Calculated properties

Ru (ruthenium metal) (space group Fm-3m) (under uniaxial tension along [211], all other stress components relaxed) was studied in r2SCAN meta-GGA (remark: past the first instability in r2SCAN), where its energy relative to the unstrained structure at 20% tensile strain equals 524.5 meV/atom, its energy relative to the unstrained structure at 21.2% tensile strain equals 570.2 meV/atom and its energy relative to the unstrained structure at 22.5% tensile strain equals 614.3 meV/atom.
w-Al0.75Sc0.25N with 6.25% O on the anion sublattice and 2.08% compensating vacancies on the cation sublattice ((0001) film, in-plane biaxial strain -3%, a single quasi-random Al35Sc12N45O3 configuration, best (lowest) unconstrained path found for reversing P in 48 f.u.) was studied in DFT-LDA (remark: not checked against measurements), where its activation barrier for ferroelectric switching equals 80.4 meV per formula unit.
the gas-phase dissociative electron attachment e⁻ + SiCl3(OtBu) → SiCl3 + OtBu⁻ was studied in CCSD(T)//ωB97X-D3(BJ) (remark: not checked against measurements), where its thermochemical onset at 0 K equals 3.33 eV.
A substitutional arsenic dopant next to a hydrogen interstitial in diamond (carbon) (spin state with total moment 0 μB for defect charge +2 and 1 μB for defect charge +1) was studied in DD-r2SCAN (remark: the pair isn't bound at some charges; such barriers missed their lab check, and real ones can be far lower), where its ΔEb for hole capture, q = +1 (classical, from potential energy curves along the configuration coordinate) equals 0.45 eV.
A Ga atom (bonded to 4 O; 3.63 Å from the defect) at an O vacancy holding one H (charge +1; as H on metal; the missing O was bonded to 3 In and 1 Ga; nearest metals Ga at 1.9 Å, In at 2.3 Å, In at 2.6 Å, In at 2.7 Å and Ga at 3.6 Å) in amorphous indium gallium oxide with an atomic In:Ga ratio of 1:1 was studied in r2SCAN meta-GGA (remark: such values missed their lab check; a learned potential made the glass), where its nuclear quadrupole coupling constant C_Q of ⁷¹Ga equals 12.0 MHz and its ηQ equals 0.78.
Within harmonic transition-state theory on optB88-vdW//rev-vdW-DF2, acac* + N$_2$H$_4$* → Hacac* + NH$_2$NH* on Pt(111) (Hacac: acetylacetone (enol), acac: acetylacetonate) (remark: the same calculation in rev-vdW-DF2 missed its lab check on barriers) is found to have a base-10 logarithm of the per-site reverse rate constant in s⁻¹ at 300 °C and unit coverages of 11.3.
the reaction Rh(MeCp)(chd)* → Rh(cyclo[CH2CHCHCHCHCH])(MeCp)* + H* on Rh(100) (chd: 1,3-cyclohexadiene) was studied in RPBE//rev-vdW-DF2 (remark: this method puts whole depositions too far uphill; an adsorbed state has a lower form, perhaps behind a barrier; a bond is so stretched that an adsorbate may be little more than its pieces), where its ΔE of reaction with adsorbates at infinite separation equals -1.76 eV.
the gas-phase reaction Hf(CH3)2Cp2 + HOSiH2OSiH2OH → Hf(OSiH2OSiH2OH)(CH3)2Cp + CpH (path: direct proton transfer from the second OH; second reactant: a molecular model of a pair of neighbouring silanols; surface modeled: silica) was studied in transition-state theory with Eckart tunneling on PW6B95-D3(BJ)//ωB97X-D3(BJ) (remark: not checked against measurements; part of the path wasn't followed, so the barrier may be higher), where its common logarithm of the high-pressure limiting rate coefficient in cm³ molecule⁻¹ s⁻¹ at 100 °C equals -24.0, its common logarithm of the high-pressure limiting rate coefficient in cm³ molecule⁻¹ s⁻¹ at 200 °C equals -22.7, its common logarithm of the high-pressure limiting rate coefficient in cm³ molecule⁻¹ s⁻¹ at 300 °C equals -21.8 and its common logarithm of the high-pressure limiting rate coefficient in cm³ molecule⁻¹ s⁻¹ at 400 °C equals -21.1.
Within r2SCAN+rVV10, the reaction Si-C + HCl → Si-Cl + H-C of one molecule with one Si-C bond in Si40C44H60 model of a-SiC:H at 42 at% H (at one 1.89 Å bond picked for a low product, with the attacked Si bonded to 4 C, and the leaving C to 1 H and 3 Si at angles of 84°, 113° and 116° to the bond, at the transition state) (remark: the glass is a bond-switching model) is found to have an imaginary frequency (rest of the glass fixed) of 641 cm^-1, a d(Si–C) between the attacked and leaving atoms of 2.17 angstrom, a distance between the attacked Si and the Cl of the molecule of 3.04 angstrom, a Cl(molecule)–H(transferred) distance of 1.74 angstrom and a distance between the leaving C and the transferred H of 1.31 angstrom.
Within DD-r2SCAN, Fe on Mg's site in MgO (space group Fm-3m) (net spin 4 μB at charge 0 and 3 μB at charge -1) (remark: such barriers missed their lab check, and real ones can be far lower) is found to have a classical electron capture barrier at charge 0 from the configuration coordinate diagram of 0.00 eV and an Eb (Marcus), electron capture, q = 0 of 0.00 eV.
Within r2SCAN meta-GGA, a Zn atom (bonded to 4 O; 3.63 Å from the defect) at an O vacancy holding one H (charge -1; as H on metal; the missing O was bonded to 1 In and 2 Ga; nearest metals Ga at 1.7 Å, Ga at 1.8 Å, In at 2.4 Å, Zn at 2.8 Å and Zn at 3.2 Å) in non-crystalline InGaZnO4 (remark: not checked against measurements; a learned potential made the glass; metals trap two of the electrons, and in HSE06 such forms are almost never as stable as charge +1; without the cell's charged background, about 0.2 eV higher per unit of positive charge; with the core hole its sign may differ) is found to have a Zn 1s binding energy shift in the initial-state approximation, relative to the Zn mean in the pristine film of 0.03 eV and a change in the atom's initial-state Zn 1s binding energy on introducing the defect of -0.05 eV.
Nb on Al's site in GaAl7N8 (space group Cm) (an ordered alloy, on the 4b site with 4 N neighbours at a mean 1.89 Å) was studied in r2SCAN with HSE06 band edges (remark: less sure for a partly filled d or f shell; the host's gap may be too narrow), where its (2+/+) thermodynamic transition level above the valence band edge equals 2.86 eV, its (2+/+) thermodynamic transition level below the conduction band edge equals 2.37 eV, its (+/0) thermodynamic transition level above the valence band edge equals 3.60 eV and its (+/0) thermodynamic transition level below the conduction band edge equals 1.62 eV.
Within HSE06 hybrid DFT, substitutional gallium on the phosphorus site in ZB indium(III) phosphide (charge 0, spin 1, about C3v symmetry, nucleus: In with 4 P at 2.56 Å, 4.92 Å from the atom with the most spin, mean of 3 alike) (remark: the ground state is unsure) is found to have an atomic spin population (Voronoi partitioning) of -0.002 electrons, a l = 0 projected spin population in the atom's PAW sphere of -0.001 electrons, a PAW-sphere p spin population of the atom of -0.003 electrons and an atomic d spin population ρd (PAW sphere) of 0.001 electrons.
N on O's site in HfZrO4 (space group Pc) (on the O site with 2 Hf + 2 Zr neighbours at a mean 2.19 Å, net spin 1 μB at charge +4 and 0 μB at charge +3) was studied in r2SCAN meta-GGA (remark: it has rearranged away from the named sites; one charge is never the lowest (negative U); the host also self-traps holes; such barriers missed their lab check, and real ones can be far lower), where its ΔEb for hole capture, q = +3 (classical, from potential energy curves along the configuration coordinate) equals 0.15 eV.
gaseous ZnEt(CF3) (name: ethyl(trifluoromethyl)zinc) was studied in G0W0@ωB97X-D3(BJ)//ωB97X-D3(BJ) (remark: not checked against measurements), where its binding energy of occupied level 14, counted from the highest, with levels of like energy grouped equals 20.5 eV, its binding energy of occupied level 15, counted from the highest, with levels of like energy grouped equals 22.7 eV, its binding energy of occupied level 16, counted from the highest, with levels of like energy grouped equals 24.2 eV, its binding energy of occupied level 17, counted from the highest, with levels of like energy grouped equals 37.3 eV and its binding energy of occupied level 18, counted from the highest, with levels of like energy grouped equals 39.6 eV.
the reactant complex of the gas-phase protolysis SiH(N(CH3)2)3 + HCOOH → Si(N(CH3)2)3(OCHO) + H2 (singlet) was studied in PW6B95-D3(BJ)//ωB97X-D3(BJ) (remark: not checked against measurements), where its H(298 K) − ΣH(free reactants, 298 K) equals -41.0 kJ mol⁻¹.